Simulation summary

Compound; Space group; System; Method; Remark; Surface energy σ [J/m^2]
GaCu₇Si₂(100) surface; I4/mmm; 5.9 Å film; r2SCAN meta-GGA; doubtful: the cells may differ in a second way, such as a distortion that only some of them made, so their differences needn't come from the stated change; 1.3
Bi₂ScS₄Cl(010) surface; C2/m; 5.9 Å film; PET-OMat-S (machine-learned potential); -; 0.7
LaRhCuZn; R3m; (11-20) surface, 8.5 Å film; DFT (PBEsol); -; 1.3
La5As4Bi; I4/mmm; (110) surface, 6.2 Å film; rev-vdW-DF2; doubtful: it includes the strain energy of another functional's geometry; 0.7
HgPb₂S₃(100) surface; C2/m; 18.0 Å film; PET-OMAD-S (machine-learned potential); -; 0.4
VCsSe₂(001) surface; C2/c; 8.0 Å film; DFT-LDA; doubtful: it includes the strain energy of another functional's geometry; 0.6
Al₂MgB₆(101̄0) surface; P6/mmm; 9.1 Å film; r2SCAN meta-GGA; -; 2.8
Au₂SrSiSe₄(100) surface; I222; 16.4 Å film; HISS; doubtful: it includes the strain energy of another functional's geometry; 0.4
VB (vanadium monoboride); Pnma; (001)-oriented surface, 6.4 Å film; PET-OMat-S (machine-learned potential); -; 3.8
AlInSbAs(112̄0) surface; P3m1; 13.0 Å film; PET-MAD-S 1.6+D3(BJ) (machine-learned potential); -; 0.7
SnPbMgSe₃(112̄0) surface; P3m1; 6.2 Å film; DFT (PBEsol); -; 0.5
Cu₂Ti(101̄0) surface; P6/mmm; 10.9 Å film; HSE06 hybrid DFT; doubtful: it includes the strain energy of another functional's geometry; 2.0
In₆Ti₅Hf(001) surface; Immm; 19.0 Å film; SevenNet-l3i5 (machine-learned potential); -; 1.1
CaCo2Si2N; I4/mmm; (100) surface, 5.5 Å film; DFT (PBEsol); -; 2.1
Ga₃InN₃As(010) surface; Cm; 5.2 Å film; HSE06 hybrid DFT; doubtful: it includes the strain energy of another functional's geometry; 0.7
InZn₃Ca₄(100) surface; I4/mmm; 5.2 Å film; DFT (PBEsol); -; 0.7
PtSbTe; P213; (001) surface, 9.8 Å film; PET-OMAD-S (machine-learned potential); -; 0.4
Ga₂Mg(0001) surface; P6₃/mmc; 10.2 Å film; HISS; doubtful: it includes the strain energy of another functional's geometry; 1.5
HfY₅P₆(010) surface; C2/m; 11.7 Å film; DFT-LDA; doubtful: it includes the strain energy of another functional's geometry; 1.7
ScLaC(010) surface; Pmmn; 18.3 Å film; r2SCAN meta-GGA; -; 0.9
GaInAsSb(110) surface; P222₁; 8.6 Å film; PBEsol+D3(BJ); doubtful: it includes the strain energy of another functional's geometry; 0.7
TiPtNiZn; I-4m2; (100) surface, 5.7 Å film; WC; doubtful: it includes the strain energy of another functional's geometry; 2.4
Ti2TaRh3; P4/mmm; (110) surface, 8.2 Å film; MACE-MPA-0 (machine-learned potential); -; 2.1
GaZn₃Cu(110) surface; Cmcm; 8.1 Å film; r2SCAN meta-GGA; -; 1.0